Simulation summary

formula, system, theory, result
the reactant complex of the gas-phase oxidative addition MoCp(CO)(NO) + SiH2Cl2 → MoH(SiHCl2)Cp(CO)(NO), singlet, ωB97X-D3(BJ) (ωB97X-V for some structures), entropy change from the isolated reactants at 298 K and 1 bar -181.9 J/(mol K)
the reactant complex of the gas-phase ligand exchange CoCp2 + AlCl3 → CoCpCl + AlCpCl2, doublet, ωB97X-D3(BJ), entropy change from the isolated reactants at 298 K and 1 bar -168.4 J/(mol K); Hirshfeld charge of the first reactant fragment 0.38 e; integrated spin density on the atoms of reactant 1 0.96
complex of Mo(CH3)F5 with Al(CH3)2F formed when MoF6 and Al(CH3)3 exchange ligands in the gas phase, S = 0, ωB97X-D3(BJ), entropy change from the isolated reactants at 298 K and 1 bar -178.2 J/(mol K); length of the extra fluorine-aluminum bond connecting the two reaction partners 1.84 Å; MBO of the extra F–Al bond between the two reactants 0.50; Hirshfeld charge of the first reactant fragment -0.13 e
product complex of the gas-phase protolysis Pt(MeCp)(CH3)3 + HCl → Pt(CH3)3Cl + MeCpH, singlet; MeCpH: 1-methylcyclopentadiene, ωB97X-D3(BJ), entropy change from the isolated reactants at 298 K and 1 bar -148.8 J/(mol K); Hirshfeld charge of the first reactant fragment 0.34 e
ligand-exchange intermediate for WOF4(g) + AlH3(g) → WH(O)F3(g) + AlH2F(g), "singlet spin state, old bonds retained alongside the new", ωB97X-D3(BJ) (ωB97X-V for some structures), entropy change from the isolated reactants at 298 K and 1 bar -140.9 J/(mol K)
reactant complex of the gas-phase abstraction Rh(EtCp)(chd) + H → Rh(cyclo[C(CH2CH2)CHCHCHCH])(chd) + H2, "doublet; chd: 1,3-cyclohexadiene", ωB97X-D3(BJ), entropy change from the isolated reactants at 298 K and 1 bar -90.2 J/(mol K); length of the extra rhodium-hydrogen bond connecting the two reaction partners 1.56 Å; MBO of the extra Rh–H bond between the two reactants 0.88; Hirshfeld charge of the first reactant fragment 0.10 e; integrated spin density on the atoms of reactant 1 0.98
product complex of the gas-phase protolysis Rh(acac)3 + HI → Rh(acac)2I + Hacac, "singlet; Hacac: acetylacetone (enol), acac: acetylacetonate", ωB97X-D3(BJ), entropy change from the isolated reactants at 298 K and 1 bar -132.9 J/(mol K); Hirshfeld charge of the first reactant fragment 0.17 e
complex of ReHCl4 with AlH2Cl formed when ReCl5 and AlH3 exchange ligands in the gas phase, in the S = 1 spin state, ωB97X-D3(BJ), entropy change from the isolated reactants at 298 K and 1 bar -133.7 J/(mol K); length of the extra rhenium-aluminum bond connecting the two reaction partners 2.87 Å; MBO of the extra Re–Al bond between the two reactants 0.27; length of the extra rhenium-hydrogen bond connecting the two reaction partners 1.71 Å; MBO of the extra Re–H bond between the two reactants 0.62; length of the extra chlorine-aluminum bond connecting the two reaction partners 2.21 Å